Simulation summary

Crystal & Space group & Functional & Remark & Energy of formation [eV/atom] \\
\hline
orthorhombic Ga$_2$InAg$_3$Pd$_3$Pt$_3$ & No. 35 & HSE06 & - & -0.49 \\
CoAuIn & Imma & OFR2 & - & 0.04 \\
triclinic Ga$_2$BeTe$_3$Se & No. 1 & LDA & doubtful: it includes the strain energy of another functional's geometry & -0.35 \\
trigonal BaK$_2$O$_2$ & No. 164 & MACE-MPA-0 (machine-learned potential) & - & -1.68 \\